We ran ωB97M-V/SMD//B3LYP-D4 on aqueous Si–O cleavage of Si(OH)F2-OH by the H3PO4/H3O⁺ pair (3 additional explicit water molecules, 1 M preassociated etchant, associative pathway) (remark: this method missed its lab check) and found that its gas-phase electronic contribution to ΔG‡ at 25 °C is 9.1 kJ mol⁻¹, its contribution of implicit solvation to the free energy of activation at 25 °C is -36.9 kJ mol⁻¹, its ΔZPE term of the free-energy barrier ΔG‡ at 25 °C is 13.0 kJ mol⁻¹, its thermal enthalpy correction to ΔG‡ (excluding ZPE) at 25 °C is -5.5 kJ mol⁻¹ and its -TΔS term in the Gibbs free energy barrier at 25 °C is 65.7 kJ mol⁻¹. We ran ωB97M-V/SMD//B3LYP-D4 on the aqueous SiH2(GeH3)-GeH3 + F⁻ reaction (Si–Ge cleavage, SiGe cluster model) (4 additional explicit water molecules, 1 M etchant, associative mechanism) (remark: this method missed its lab check; ωB97M-V's barriers for Ge and SiGe are far above those from measured etch rates) and found that its gas-phase electronic contribution to ΔG‡ at 25 °C is -25.7 kJ mol⁻¹, its contribution of implicit solvation to the free energy of activation at 25 °C is 57.8 kJ mol⁻¹, its ΔZPE term of the free-energy barrier ΔG‡ at 25 °C is -5.8 kJ mol⁻¹, its thermal enthalpy correction to ΔG‡ (excluding ZPE) at 25 °C is 0.1 kJ mol⁻¹ and its -TΔS term in the Gibbs free energy barrier at 25 °C is 51.8 kJ mol⁻¹. We ran ωB97M-V/SMD//B3LYP-D4 on the cleavage by HF jointly with H3O⁺ in water of the Si-O bond linking Si(OH)3 and OSi(CH3)3 in a cluster model of a silylated oxide or low-k film (3 additional explicit water molecules, 1 M preassociated etchant, associative pathway) (remark: this method missed its lab check) and found that its gas-phase electronic contribution to ΔG‡ at 25 °C is -66.1 kJ mol⁻¹, its contribution of implicit solvation to the free energy of activation at 25 °C is 50.5 kJ mol⁻¹, its ΔZPE term of the free-energy barrier ΔG‡ at 25 °C is 17.8 kJ mol⁻¹, its thermal enthalpy correction to ΔG‡ (excluding ZPE) at 25 °C is -4.9 kJ mol⁻¹ and its -TΔS term in the Gibbs free energy barrier at 25 °C is 67.7 kJ mol⁻¹. When the aqueous Si(GeH3)(SiH3)(OH)-GeH3 + F⁻ reaction (Si–Ge cleavage, SiGe cluster model) (3 additional explicit water molecules, 1 M etchant, associative mechanism) is calculated with ωB97M-V/SMD//B3LYP-D4 (remark: this method missed its lab check; ωB97M-V's barriers for Ge and SiGe are far above those from measured etch rates), the gas-phase electronic contribution to ΔG‡ at 25 °C is -97.7 kJ mol⁻¹, the contribution of implicit solvation to the free energy of activation at 25 °C is 87.7 kJ mol⁻¹, the ΔZPE term of the free-energy barrier ΔG‡ at 25 °C is -5.2 kJ mol⁻¹, the thermal enthalpy correction to ΔG‡ (excluding ZPE) at 25 °C is -1.5 kJ mol⁻¹ and the -TΔS term in the Gibbs free energy barrier at 25 °C is 58.5 kJ mol⁻¹. We ran ωB97M-V/SMD//B3LYP-D4 on the aqueous cleavage of the Si-C bond of SiF3-CH2CH2SiH3 (a cluster model of SiC or SiCO) by HF2⁻ (3 further explicit waters, etchant at 1 mol/L, associative path) (remark: this method missed its lab check; B3LYP-D4 and ωB97M-V disagree, so the saddle may be misplaced) and found that its gas-phase electronic contribution to ΔG‡ at 25 °C is 48.4 kJ mol⁻¹, its contribution of implicit solvation to the free energy of activation at 25 °C is -10.8 kJ mol⁻¹, its ΔZPE term of the free-energy barrier ΔG‡ at 25 °C is 6.1 kJ mol⁻¹, its thermal enthalpy correction to ΔG‡ (excluding ZPE) at 25 °C is -3.1 kJ mol⁻¹ and its -TΔS term in the Gibbs free energy barrier at 25 °C is 64.2 kJ mol⁻¹. We ran ωB97M-V/SMD//B3LYP-D4 on the breaking of the Ti-O bond in a cluster model of TiO2, Ti(OH)3-OTi(OH)3, on reaction with OH⁻ in the aqueous phase (4 additional explicit water molecules, 1 M etchant, hydrolysis) (remark: this method missed its lab check; the metal has fewer neighbors than in many solids, so may react far more easily than its film; the metal may hold too few waters; ωB97M-V's barriers on metals are below measured ones; forms with a further bridge, which can be much lower, were left out) and found that its gas-phase electronic contribution to ΔG‡ at 25 °C is 64.5 kJ mol⁻¹, its contribution of implicit solvation to the free energy of activation at 25 °C is -21.5 kJ mol⁻¹, its ΔZPE term of the free-energy barrier ΔG‡ at 25 °C is -6.3 kJ mol⁻¹, its thermal enthalpy correction to ΔG‡ (excluding ZPE) at 25 °C is -1.0 kJ mol⁻¹ and its -TΔS term in the Gibbs free energy barrier at 25 °C is 1.9 kJ mol⁻¹. When the aqueous cleavage of the Ge-Ge bond of GeH3-GeH3 (a cluster model of germanium) by acid hydrolysis with H3O⁺ (with 3 extra water molecules treated explicitly, 1 mol L⁻¹ etchant, direct pathway involving no adduct) is calculated with ωB97M-V/SMD//B3LYP-D4 (remark: this method missed its lab check; ωB97M-V's barriers for Ge and SiGe are far above those from measured etch rates), the gas-phase electronic contribution to ΔG‡ at 25 °C is 160.8 kJ mol⁻¹, the contribution of implicit solvation to the free energy of activation at 25 °C is -13.6 kJ mol⁻¹, the ΔZPE term of the free-energy barrier ΔG‡ at 25 °C is -3.4 kJ mol⁻¹, the thermal enthalpy correction to ΔG‡ (excluding ZPE) at 25 °C is -1.2 kJ mol⁻¹ and the -TΔS term in the Gibbs free energy barrier at 25 °C is 50.0 kJ mol⁻¹. We ran ωB97M-V/SMD//B3LYP-D4 on the aqueous cleavage of the Si-N bond of SiF3-NHSiH3 (a cluster model of silicon nitride) by acetic acid (3 further explicit waters, etchant at 1 mol/L, associative path) (remark: this method missed its lab check; another of the molecules may react from a side branch more easily; ωB97M-V's Si-N barriers are far below those from measured etch rates) and found that its gas-phase electronic contribution to ΔG‡ at 25 °C is 74.9 kJ mol⁻¹, its contribution of implicit solvation to the free energy of activation at 25 °C is -14.8 kJ mol⁻¹, its thermal enthalpy correction to ΔG‡ (excluding ZPE) at 25 °C is 0.4 kJ mol⁻¹ and its -TΔS term in the Gibbs free energy barrier at 25 °C is -3.5 kJ mol⁻¹. We ran ωB97M-V/SMD//B3LYP-D4 on the aqueous oxidation of the Ge-Ge bond of GeH2(OH)-GeH3 (a cluster model of germanium) by peracetic acid with HF (3 further explicit waters, etchant at 1 mol/L, its parts already together, multistep oxidation) (remark: this method missed its lab check; probably too high, as this functional overestimates saddles with a long O-O bond; ωB97M-V's barriers for Ge and SiGe are far above those from measured etch rates) and found that its gas-phase electronic contribution to ΔG‡ at 25 °C is 43.7 kJ mol⁻¹, its contribution of implicit solvation to the free energy of activation at 25 °C is 13.2 kJ mol⁻¹, its ΔZPE term of the free-energy barrier ΔG‡ at 25 °C is 3.0 kJ mol⁻¹, its thermal enthalpy correction to ΔG‡ (excluding ZPE) at 25 °C is 2.6 kJ mol⁻¹ and its -TΔS term in the Gibbs free energy barrier at 25 °C is 47.6 kJ mol⁻¹. We ran ωB97M-V/SMD//B3LYP-D4 on the rupture of the B–O bond of B(OH)2-OSi(OH)3 (a molecular model of borosilicate glass) by the OH⁻ anion in water (6 additional explicit water molecules, 1 M etchant, associative mechanism) (remark: this method missed its lab check) and found that its gas-phase electronic contribution to ΔG‡ at 25 °C is 33.2 kJ mol⁻¹, its contribution of implicit solvation to the free energy of activation at 25 °C is 8.1 kJ mol⁻¹, its ΔZPE term of the free-energy barrier ΔG‡ at 25 °C is -1.3 kJ mol⁻¹, its thermal enthalpy correction to ΔG‡ (excluding ZPE) at 25 °C is -1.2 kJ mol⁻¹ and its -TΔS term in the Gibbs free energy barrier at 25 °C is 2.4 kJ mol⁻¹. When the aqueous cleavage of the Al-O bond of Al(OH)F(H2O)-OAl(OH)2(H2O) (a cluster model of Al2O3) by H2O2 (keeping its O-O bond) (3 further explicit waters, etchant at 1 mol/L, a path on which the metal first binds the new group) is calculated with ωB97M-V/SMD//B3LYP-D4 (remark: this method missed its lab check; the metal has fewer neighbors than in many solids, so may react far more easily than its film; the metal may hold too few waters; ωB97M-V's barriers on metals are below measured ones; forms with a further bridge, which can be much lower, were left out), the gas-phase electronic contribution to ΔG‡ at 25 °C is 69.1 kJ mol⁻¹, the contribution of implicit solvation to the free energy of activation at 25 °C is -17.4 kJ mol⁻¹, the ΔZPE term of the free-energy barrier ΔG‡ at 25 °C is -4.1 kJ mol⁻¹, the thermal enthalpy correction to ΔG‡ (excluding ZPE) at 25 °C is -3.3 kJ mol⁻¹ and the -TΔS term in the Gibbs free energy barrier at 25 °C is 6.4 kJ mol⁻¹. We ran ωB97M-V/SMD//B3LYP-D4 on the wet chemical oxidation of the Si-Si bond of SiH2(SiH3)-SiH3 (Si cluster model) with aqueous H2O2 (stepwise oxidation mechanism, 2 additional explicit waters, etchant concentration 1 mol/L) (remark: this method missed its lab check) and found that its gas-phase electronic contribution to ΔG‡ at 25 °C is 119.1 kJ mol⁻¹, its contribution of implicit solvation to the free energy of activation at 25 °C is -45.7 kJ mol⁻¹, its ΔZPE term of the free-energy barrier ΔG‡ at 25 °C is 0.8 kJ mol⁻¹, its thermal enthalpy correction to ΔG‡ (excluding ZPE) at 25 °C is 1.9 kJ mol⁻¹ and its -TΔS term in the Gibbs free energy barrier at 25 °C is 42.4 kJ mol⁻¹.